| Crystal | Symmetry | System | Theory | Remark | Result |
|---|---|---|---|---|---|
| bare Mo(110) | - | surface Mo atom (bonded to H and 10 Mo; level with the adsorbate-free surface's top heavy atom; one of 2 alike) beside the adsorbed product of the step NH3 → NH2* + H* (NH3 dissociates at a bond to H), coverage 0.89 per nm² | PBEsol ΔSCF on r2SCAN+rVV10 geometries | the product may have lower forms | Fermi-referenced Mo 3d5/2 XPS binding energy calibrated to a single measured peak 227.71 eV; Mo 3d5/2 binding energy shift relative to the substrate peak -0.18 eV |
| wurtzite Al₀.₆₇Sc₀.₃₃N with 8.33% B on the cation sublattice | - | (0001) film, in-plane biaxial strain -3%, a single quasi-random Al₂₈Sc₁₆B₄N₄₈ configuration | LDA | the same calculation in r2SCAN+rVV10 missed its lab check | kt^2 6.6 % |
| gas-phase reaction CH2CCCCH2 → CH2CCCCH + H | - | - | r2SCAN+rVV10//PBE0-D3(BJ) | - | reaction enthalpy at 298 K 331.8 kJ mol⁻¹ |
| H interstitial in amorphous In-Ga-Zn-O (In:Ga:Zn = 2:1:1) | - | average over samples | HSE06 (relaxed in HSE06) | a learned potential made the glass; the activation energy is too high, to judge by measurements | long-range migration barrier from the lowest-energy site, charge state +1 1.36 eV |
| near-interface Si dangling bond with three C back-bonds at Al₂O₃/4H-SiC(0001) | - | 0.9 Å into the 4H-SiC from interface 1, the Si face, (0001), of 4H-SiC against Al2O3, total charge +1, reaction: among the atoms of Si-H + H in a bond of the channel, a step that breaks C-H, Si-H and Al-O and forms O-H | r2SCAN + transition-state theory with a kT/h prefactor | one path at one site in one model; a more direct path may be much lower; not checked against measurements | decadic logarithm of the forward rate constant in 1/s, corrected for zero-point energy, at 125 °C 5.8; decadic logarithm of the forward rate constant in 1/s, corrected for zero-point energy, at 400 °C 8.9; common logarithm of the zero-point-corrected back-reaction rate in s⁻¹ at 125 °C -12.6; common logarithm of the zero-point-corrected back-reaction rate in s⁻¹ at 400 °C -1.9 |
| disordered RuO2 layer on Ru(0001), with 3.8 OH per nm² (a model of ruthenium's native oxide) versus methylated amorphous SiO2 (a model of SiOCH), with 2.8 Si-CH3 and 1.4 OH per nm² | - | initial uptake of tricarbonyl(trimethylenemethane)ruthenium after the inhibitor bis(dimethylamino)dimethylsilane (100 Pa; a full layer wherever it stays), precursor at 10 Pa | transition-state theory on rev-vdW-DF2//r2SCAN+rVV10 (no better than guessing on published processes) | this method missed its lab check on sticking probabilities; first steps on ideal surfaces, not a film's selectivity; one patch of a glass that a learned potential made; the limits are for a further step that takes 1 s or no time; the slab may have a lower form; this approach missed its lab check on selectivity; uptake on SiOCH may be too high; uptake on oxidised Ru is rough | lower-bound log₁₀ uptake-rate ratio, oxidised Ru/SiOCH, at 150 °C -2.7; lower-bound log₁₀ uptake-rate ratio, oxidised Ru/SiOCH, at 250 °C -1.5; lower-bound log₁₀ uptake-rate ratio, oxidised Ru/SiOCH, at 350 °C -1.3; upper limit of the base-10 logarithm of the uptake rate on oxidised ruthenium relative to SiOCH at 150 °C 1.1; upper limit of the base-10 logarithm of the uptake rate on oxidised ruthenium relative to SiOCH at 250 °C 0.8; upper limit of the base-10 logarithm of the uptake rate on oxidised ruthenium relative to SiOCH at 350 °C 0.5 |
| amorphous Ta₂O₅ surface with an OH density of 4.7 nm⁻² | - | MoOCl4 adsorbed, supercell area 1.27 nm², p_gas = 10 Pa | transition-state theory on ωB97M-V//r2SCAN+rVV10 | not checked against measurements; includes a surface proton's move; one patch of a glass that a learned potential made; the slab has a lower form | log10 θeq of the intact molecule at 250 °C, neglecting reactions 0.0 |
| Zn-site-doped ZnO (P63mc, [Lu]/([Lu]+[Zn]) = 6.25%, N_Lu = 2.6×10²¹ cm⁻³) | - | periodic charge-neutral doping, pristine r2SCAN lattice constants, SOC not included | TASK on r2SCAN geometries | the same calculation in HSE06 missed its lab check | EF − E_VBM 3.662 eV; optical band gap widening 1.831 eV; electron optical effective mass 0.558 m₀; unscreened plasma frequency 2.56 eV |
| bare rutile SnO2(110) | - | reaction Sn* + Hacac(g) → Sn(acac)* + H* (on O) at a top Sn atom (originally bonded to 5 O), 1.29 nm² cell | ωB97M-V//r2SCAN+rVV10 | not checked against measurements; sensitive to the slab's thickness | reaction energy of ligand uptake -3.46 eV |
| perovskite SrSnO3 | - | stress-free, space group Pnma, pseudocubic axes a ≤ b ≤ c | LDA | not checked against measurements | avg. ∠M–X–M (X = anion linking MX₆ octahedra) 155.6 degrees; maximum absolute deviation of the lattice angles α, β, γ from 90° 0.3 degrees |
| 2H-AlN | - | N_Al, charge -1, spin 1/2, about Cs symmetry, nucleus: Al with 4 N at 1.86 to 1.90 Å, 5.4 Å from the atom with the most spin, mean of 2 alike | DD-PBE0 on HSE06 geometries | the isotropic part lacks core polarization | ²⁷Al isotropic hyperfine coupling constant 1.97 MHz; ²⁷Al anisotropic hyperfine constant b (A∥ = a + 2b) 0.21 MHz |
| amorphous phase of In-Ga-Zn-O with 3:1:1 cation stoichiometry | - | O atom (bonded to 4 In; 3.41 Å from the defect) at an O vacancy (charge +2; the missing O was bonded to 2 In, 1 Ga and 1 Zn; nearest metals Zn at 2.1 Å, In at 2.5 Å, In at 2.5 Å, Ga at 2.7 Å and In at 3.5 Å) | LAK on r2SCAN geometries | such values missed their lab check; a learned potential made the glass; includes a lasting rearrangement of the glass; the sign means little, as η is near 1 | ¹⁷O QCC (C_Q) -1.68 MHz |
| pristine Cu(111) | - | tetrakis(dimethylamido)hafnium adsorbed on a full inhibitor layer of 3-hexyne (bound by hexyne → C6H9* + ½ H2; 2.7 per nm²), cell footprint 1.48 nm² | rev-vdW-DF2//r2SCAN+rVV10 | not checked against measurements | adsorption energy for molecular (undissociated) adsorption, negative if favorable -0.56 eV |
| amidine formation on Ni(111) via Me-amd(ad) + H₂O₂(ad) → HMe-amd(ad) + OOH(ad) | - | HMe-amd: N,N'-dimethylacetamidine, Me-amd: N,N'-dimethylacetamidinate | rev-vdW-DF2 | this method missed its lab check; a reactant or product has no intact minimum | activation barrier with respect to the separately adsorbed reactants 0.07 eV |
| freestanding (101)-oriented HfO₂ thin film 8 cation layers thick, cut from the ferroelectric orthorhombic Pca2_1 phase | - | P ∥ c, 4 H₂O(ads) per face, 36 Å² cell | one-shot HSE06 on r2SCAN+rVV10 orbitals and geometries | this method missed its lab check; it may have no barrier to the lower form; some molecules are loosely bound and turn easily; sensitive to the arrangement of H; only metastable; the k-mesh can miss a band edge | bulk-referenced IP on the positive side of the polarization 6.23 eV; ionisation energy from the bulk band edge (polarisation's negative face) 8.47 eV |
| the aqueous cleavage of the B-N bond of B(OH)2-NHBH2 (a cluster model of boron nitride) by acid hydrolysis with H3O⁺ | - | 3 further explicit waters, etchant at 1 mol/L, associative path | PBE0-D3(BJ)/SMD//B3LYP-D4 | this method missed its lab check; probably too high, as the hydronium must stay beside the bond | G(reactant complex) − G(separated reactants) at 25 °C 28.9 kJ mol⁻¹; Gibbs free energy change at 25 °C from the separated reactants to transition state 1 (B-O bond-forming step) 67.5 kJ mol⁻¹; Gibbs free energy of the first intermediate (adduct) relative to the separated reactants at 25 °C 65.2 kJ mol⁻¹; ΔG of TS2 vs. separated reactants (H transfer, 25 °C) 98.8 kJ mol⁻¹; Gibbs free energy of the second intermediate (adduct) relative to the separated reactants at 25 °C 70.2 kJ mol⁻¹; relative Gibbs energy of the post-reaction complex (25 °C, separated reactants as zero) 4.9 kJ mol⁻¹ |
| substitutional La at the Hf site in an amorphous HfO₂ stack between W(110) electrodes with 6.2 extra O/nm² | - | distance to the outermost electrode plane 9.1 Å, interface 2, in am-HfO₂, coordination 7 O, sheet density 8.8×10¹³ cm⁻² | HSE06 | one site in one model | defect charge state with EF aligned to the electrode Fermi level -1 e; defect-to-electrode electron transfer (Bader charge analysis) -0.37; length of the shortest bond formed by the La atom, with O 2.27 angstrom; atoms-in-molecules (AIM) net charge on the lanthanum atom 2.19 e |
| aqueous reaction CH3C(O)OOH + H14Si9 (SMILES [SiH2]1[SiH]2[SiH2][SiH]3[SiH2][SiH]1[SiH2][SiH]3[SiH2]2) → CH3COOH + H14OSi9 (SMILES O[Si]12[SiH2][SiH]3[SiH2][SiH]([SiH2][SiH]1[SiH2]3)[SiH2]2) | - | pure water as a continuum only, non-dissociated solutes at 1 mol/L | DLPNO-CCSD(T)/CBS//B3LYP-D4 plus ωB97M-V/SMD solvation | checked against only a few measurements | Gibbs free energy change for the reaction at 25 °C -405.0 kJ mol⁻¹ |
| dissociation of adsorbed cyclo[C(CHCH₃)CHCHCHCH] into cyclo[C(CHCH₂)CHCHCHCH]* and H* on Rh(211) | - | - | r2SCAN+rVV10//rev-vdW-DF2 | the same calculation in rev-vdW-DF2 missed its lab check; the slab's lower magnetic state isn't used | activation energy (Ea) relative to the adsorbed reactant state 0.31 eV; transition-state energy referenced to the vapor-phase reactant -3.86 eV |
| amorphous phase of In-Ga-Zn-O with 1:3:6 cation stoichiometry | - | Zn atom (bonded to 4 O; 3.89 Å from the defect) at interstitial H (charge +1; as a hydroxyl; nearest metals Ga at 2.4 Å, Zn at 2.6 Å, Zn at 2.7 Å, Zn at 2.8 Å and Ga at 3.2 Å) | r²SCAN | such values missed their lab check; a learned potential made the glass | ⁶⁷Zn quadrupolar coupling constant C_Q 15.7 MHz; quadrupolar asymmetry 0.50 |
| the gas-phase abstraction TaCl5 + CH3 → TaCl4 + CH3Cl | - | - | PW6B95-D3(BJ)//ωB97X-D3(BJ) | the same calculation in ωB97M-V missed its lab check on activation energies; strong spin-orbit coupling is left out | ΔH‡ (298 K, doublet path, vs. separated reactants) 26.6 kJ mol⁻¹ |
| regular Al-O bond near the amorphous Al₂O₃/bixbyite In₂O₃(001) interface | - | 0.4 Å into the amorphous Al2O3 from interface 1, total charge 0, reaction: Al-O + H2O → Al-OH + H-O | HSE06 + transition-state theory with a kT/h prefactor | one path at one site in one model; the bonds that change differ from those named; an end point may not be fully relaxed; the path dips below its start; not checked against measurements | decadic logarithm of the forward rate constant in 1/s, corrected for zero-point energy, at 125 °C -2.0; decadic logarithm of the forward rate constant in 1/s, corrected for zero-point energy, at 400 °C 4.3 |
| gas-phase dissociative electron attachment e⁻ + NMe2Pr → nPr + NMe2⁻ | - | parent molecule: N,N-dimethylpropylamine | ωB97M-V//ωB97X-D3(BJ) | not checked against measurements | Eth (thermochemical, 0 K) 2.81 eV |
| Si | Fd3̄m | brittle cleavage parallel to the (100) crystallographic plane | r²SCAN | this method missed its lab check; leaves out plastic flow and lattice trapping | ideally brittle (Griffith) mode I toughness, minimised over crack front orientation 0.70 MPa m^0.5; maximum Griffith mode-I fracture toughness over crack-front directions 0.71 MPa m^0.5 |
| TiSi₂ | Fddd | Snᵢ | PBEsol on r2SCAN geometries | not checked against measurements; it pushes an atom of Si off its site | impurity formation energy of Sn with μ_Sn = E_bulk(Sn) 3.68 eV |
| cleavage of the Si–Ge bond by aqueous F⁻ in the SiH₂(GeH₃)-GeH₃ cluster model of SiGe | - | 3 additional explicit water molecules, 1 M etchant, associative mechanism | DLPNO-CCSD(T)/CBS//B3LYP-D4 plus ωB97M-V/SMD solvation | this method missed its lab check; ωB97M-V's barriers for Ge and SiGe are far above those from measured etch rates | ΔG‡(25 °C, largest rise from reactants or any earlier minimum) 89.4 kJ mol⁻¹; lg(k/s⁻¹) per bond from Eyring theory at 25 °C and c(etchant) = 1 mol/L -2.9 |
| amorphous-phase SiO₂, θ(F) = 4.1 nm⁻² | - | etch step (*O)2SiF2 + F(g) → (*O)SiF3 + *O• (F• breaking the Si-O back bond, from the Si side), one Si at the site coordinated before the step to F at 1.56 and 1.58 Å and O at 1.60 and 1.61 Å, 1.45 nm² simulation cell | rev-vdW-DF2//r2SCAN+rVV10 | r2SCAN+rVV10 missed its lab check on barriers; one patch of a glass that a learned potential made; one site of one small amorphous model; semilocal DFT tends to lower or remove radicals' barriers; the saddle covers only a later part of the step; the surface is metastable, as it has a lower form | ΔE‡ relative to the initial state 0.13 eV; transition-state energy relative to the separated reactants -0.71 eV; overall activation energy, taken as the largest climb from any state to a later one 0.13 eV |
| MgO | Fm-3m | Rh on Mg's site, charge +1 | HSE06 | - | Rh-O bond length (6 nearest O atoms) 2.07 angstrom; Rh–O stretching force constant for the 6 nearest O neighbors 8.4 eV/Å² |
| substitutional F on the O site in amorphous In-Ga-O (In:Ga = 3:1) | - | on a fourfold-coordinated O site with In neighbors at 2.15, 2.16, 2.17 and 2.21 Å in the defect-free host | DD-PBE0 | a learned potential made the glass; not checked against measurements; one site in one model | transition level ε(+1/-1) measured down from the CBM -0.45 eV |
| the reaction Ti(N(CH3)2)2Cl* → Ti(N(CH3)2)Cl* + N(CH3)2* on Al-terminated Al3Ti(110) | - | - | harmonic transition-state theory on optB88-vdW//rev-vdW-DF2 | the same calculation in rev-vdW-DF2 missed its lab check on barriers; the program warned about an electronic state | log10 of the backward rate constant in site⁻¹ s⁻¹ at 300 °C and unit coverages 6.1 |
| SiO₂/Ru(112̄0) interface with hcp Ru and a thin melt-quenched SiO₂ layer | - | 38×10¹⁴ atoms/cm² in the layer, 2-sample average, 80 Å² lateral cell | r²SCAN | not checked against measurements; a learned potential made the layer | fraction of reflected electrons with conserved in-plane wavevector 0.54; fraction of electrons reflected into a different band 0.54 |
| low-density non-crystalline InGaZnO₄ (mass density 5.53 g/cm³) | - | Zn atom (bonded to 4 O; 3.03 Å from the defect) at interstitial H (charge -1; as a hydroxyl; nearest metals Zn at 2.3 Å, Zn at 2.4 Å, Ga at 3.0 Å, In at 3.0 Å and Zn at 3.0 Å) | r²SCAN | not checked against measurements; a learned potential made the glass; metals trap two of the electrons, and in HSE06 such forms are almost never as stable as charge +1; includes a lasting rearrangement of the glass; without the cell's charged background, about 0.2 eV higher per unit of positive charge; with the core hole its sign may differ | Zn 1s binding energy shift without final-state effects, relative to the Zn average in the defect-free film 0.04 eV; initial-state contribution to the Zn 1s binding energy shift, referenced to the same atom with no defect present -0.40 eV |